Calculated properties

diffusion of the interstitial C along the coincidence interface of RuAl(110) with Si-terminated 3C-SiC(111), 13:20 lattice match, 16.1° rotation, strains of 0.8% and -1.3% in SiC / RPBE (remark: the same calculation in r2SCAN missed its lab check; an idealized interface) / migration barrier along [001]: 1.48 eV / migration barrier along [1-10]: 1.48 eV / excess migration barrier over bulk for the easiest direction: -0.07 eV / migration barrier in the easiest direction minus the bulk's, plus the segregation energy: -0.17 eV
tungsten monocarbide (WC) (P-6m2), Sb diffusion via vacancies, on the C sublattice, in a pair with one C vacancy / PBEsol on r2SCAN geometries (remark: not checked against measurements; activation energies built on it missed their lab check) / Em in the (001) plane: 3.98 eV / upper bound on the migration barrier for three-dimensional diffusion: 5.77 eV / energy of the highest solute–vacancy exchange transition state above the lowest-energy solute–vacancy pair: 3.98 eV
molybdenum monocarbide (MoC) (P-6m2), interstitial Ga (Ga_i) diffusion / RPBE on r2SCAN geometries (remark: not checked against measurements) / Em in the (001) plane: 1.19 eV / upper bound on the migration barrier for three-dimensional diffusion: 4.21 eV / transition-state solution energy of Ga, highest saddle, vs. elemental bulk Ga: 8.34 eV
TiSi (Pnma), Mn migration by the vacancy mechanism, on Ti's site, paired with a vacancy of Ti, axes b < c < a / optB86b-vdW on r2SCAN geometries (remark: not checked against measurements; activation energies built on it missed their lab check) / migration energy along [010]: 3.08 eV / upper bound on the migration barrier for three-dimensional diffusion: 3.55 eV / energy of the highest solute–vacancy exchange transition state above the lowest-energy solute–vacancy pair: 2.10 eV
Ru2Al3 (I4/mmm), In migration by the vacancy mechanism, on Al's site, paired with a vacancy of Al / optB86b-vdW on r2SCAN geometries (remark: not checked against measurements; an upper bound; activation energies built on it missed their lab check) / Em in the (001) plane: 1.30 eV / upper bound on the migration barrier for three-dimensional diffusion: 3.62 eV / energy of the highest solute–vacancy exchange transition state above the lowest-energy solute–vacancy pair: 0.57 eV
trimolybdenum silicide (Mo3Si) (Pm-3n), W diffusion via vacancies, on the Mo sublattice, in a pair with one Mo vacancy / r2SCAN (remark: not checked against measurements; an upper bound; activation energies built on it missed their lab check) / migration energy along [100]: 3.29 eV / upper bound on the migration barrier for three-dimensional diffusion: 3.53 eV / energy of the highest solute–vacancy exchange transition state above the lowest-energy solute–vacancy pair: 1.62 eV
diffusion of the pair of substitutional P and a vacancy on Ni sites along the coincidence interface of NiAl(110) with Si-terminated 3C-SiC(111), 10:14 lattice match, 10.9° rotation, strains of 1.4% and -0.6% in SiC / r2SCAN (remark: this method missed its lab check; an idealized interface) / migration barrier along [001]: 3.20 eV
TiSi2 (Cmcm), Li migration by the interstitial mechanism, axes a < c < b / optB86b-vdW on r2SCAN geometries (remark: not checked against measurements) / Em in the (010) plane: 2.16 eV / migration barrier in all three dimensions: 2.74 eV / transition-state solution energy of Li, highest saddle, vs. elemental bulk Li: 4.10 eV
Mo3Al (Pm-3n), In diffusion via vacancies, on the Mo sublattice, in a pair with one Mo vacancy / optB86b-vdW on r2SCAN geometries (remark: not checked against measurements; an upper bound; activation energies built on it missed their lab check) / migration energy along [010]: 3.95 eV / upper bound on the migration barrier for three-dimensional diffusion: 4.29 eV / energy of the highest solute–vacancy exchange transition state above the lowest-energy solute–vacancy pair: 2.56 eV
nickel disilicide (NiSi2) (Fm-3m), Ag diffusion via vacancies, initial configuration Ag on Ni site plus V(Ni), ground-state pair has Ag shifted to the Si site / optB86b-vdW on r2SCAN geometries (remark: not checked against measurements; an upper bound; activation energies built on it missed their lab check) / migration barrier in all three dimensions: 3.16 eV / energy of the highest solute–vacancy exchange transition state above the lowest-energy solute–vacancy pair: 2.97 eV
adsorbed silicon atom on the Ca/Si-terminated (11-20) facet of CaSi2 in the R-3m structure, most stable of the surface-atom displacements tried in the original surface cell / RPBE (remark: the same calculation in r2SCAN missed its lab check on pure metals' adatoms; a lower path may exist; may depend on the cell's size; uses lower magnetic states in which it wasn't relaxed; this form of the face wouldn't be stable in equilibrium) / migration barrier along [1-10]: 0.68 eV / hopping barrier across [1-10]: 0.96 eV / migration barrier across [1-10] relative to the lowest metastable state on the path: 0.88 eV
diffusion of the Ge interstitial or interstitialcy along the Σ13 (510)[001] symmetric tilt grain boundary in diamond-cubic Si, charge 0 / r2SCAN (remark: not checked against measurements) / migration barrier along [001]: 0.88 eV / migration barrier along [1-50]: 1.05 eV / excess migration barrier over bulk for the easiest direction: 0.42 eV / migration barrier in the easiest direction minus the bulk's, plus the segregation energy: -1.44 eV